Simulation summary

compound, space group, method, result
RhHo, Pm-3m, r²SCAN, plasma frequency 4.57 eV; rms Fermi velocity 5.97 ×10⁵ m/s; resistivity times mean free path 15.0 ×10⁻¹⁶ Ω m²
RuAcLa3, C2/m, r²SCAN, absorption of a small sphere in water (400 to 700 nm) 18 μm²/μm³; absorption of a small sphere in water (700 to 1350 nm) 4.9 μm²/μm³
Zn2Rh5Fe, I4/mmm, r²SCAN, largest spin moment within a sphere 3.40 μB
LiCeClF4, C2/m, r²SCAN, hole mass (along c) 0.72 m_e
CsH2I3, P-1, r2SCAN+rVV10, nearest neighbours (H–I) 1.65 Å; nearest neighbours (Cs–I) 3.88 Å
Mg4Pd5Zn, P4/mmm, r²SCAN, states at the Fermi level 0.30 per eV per atom
Ag2Pd9Sb, P4/mmm, r²SCAN, interband ε2 (3 eV) 10; interband ε2 (5 eV) 5.5
U2Se3S, C2/m, r2SCAN+rVV10, electron mass (along b) 2.8 m_e; electron mass (at 11° from [101]) 33 m_e